DFT results

Formula; Space group; Case; Theory; Remark; Result
trigonal Pb2SSe; P3m1; -; PET-OMAD-S (machine-learned potential); -; formation energy -0.4 eV per atom
NbTi3Si2Ge2; Pm; -1.5% biaxial strain in the (001) plane; GGA-PBE; -; volume 15 Å³ per atom
monoclinic lithium iridate (Li2IrO3); C2/m; +3% uniaxial deformation along [001]; HSE06@PBE; -; magnetic moment 0.2 μB per atom
β-Ge3N4; P63/m; -; HSE06@PBE; -; calculated band gap 3.3 eV
trigonal Nb2Re2S3Se5; P3m1; -; SevenNet-l3i5 (machine-learned potential); doubtful: it includes the strain energy of another functional's geometry; formation energy -0.5 eV per atom
monoclinic AlGaIn4P6; Cm; -1.5% uniaxial deformation along [100]; r²SCAN; -; calculated band gap 1.5 eV
Heusler AuCuZn2; -; -; r²SCAN; without LO-TO splitting; highest zone-center phonon 167 cm⁻¹
BiSb3Se3Te3; -; free-standing 2D crystal, +2.4% in-plane biaxial strain; GGA-PBE; -; hole mass (harmonic mean over directions) 0.693 m_e